Computed values

With DFT-PBEsol, we obtain for La5InSe4 in I4/m a lowest optical phonon at the zone centre (negative if imaginary) of 61.85 cm⁻¹. With r2SCAN+SOC, we obtain for the (10-10) surface of Mg3La3Au2In in P-62m (19.6 Å film) a density of states within about 0.2 eV of the Fermi level of 0.726 states/eV per atom.